Calculated properties

the (111) CmO$_2$ surface (Fm-3m) (9.3 Å film) was studied in HSE06 (remark: doubtful: it includes the strain energy of another functional's geometry), where its surface formation energy equals 0.65 J/m².
Within HSE06, the (10-10) titanium orthosilicate surface (P6$_3$mc) (4.8 Å film) is found to have an average nearest-neighbour interatomic distance of 1.640 Å, a vertical distance between the film's topmost and bottommost nuclei of 3.991 Å and a shortest nearest-neighbor distance of 1.525 Å.
Within GW (G₀W₀@r2SCAN), the neutral point defect $\mathrm{Vac_{Br}}$ in phosphonium bromide (P4/nmm) (48-atom cell) is found to have a computed widest DOS gap near the Fermi level E$_F$ of 3.891 eV and a computed HOMO-LUMO gap of 1.061 eV.
The point defect $\mathrm{Sr_{Mg}}$ in MgBeSn$_2$As$_4$ (I-4) (1 in 4) was studied in r2SCAN+rVV10 (remark: doubtful: it includes the strain energy of another functional's geometry), where its ΔE$_{sub}$ equals 0.63 eV.
Within r²SCAN, the neutral point defect $\mathrm{Vac_{Ba}}$ (site 2 of 2) in Ba$_6$S$_5$Te (C2/m) (36-atom cell, from the pure elements) is found to have a defect formation enthalpy ΔH$_f$ of 7.31 eV.
Within PBEsol, the point defect $\mathrm{Ga_{Ti}}$ in Cr3Si-type Ti$_3$Pt (1 in 24) is found to have a D(E) averaged from about 0.4 eV below to about 0.4 eV above E$_F$ of 1.137 states/eV per atom.
Within PBEsol, a (100) film of CsVS$_3$ (about 10 Å thick (on the ordered crystal's own axes), with Se for the outermost S) is found to have an E$_{vac}$ − E$_{CBM}$ of 4.07 eV.
Cu2ZnGa2Se2S3 (Cm) was studied in r²SCAN, where its CBM effective mass equals 0.14 m_e.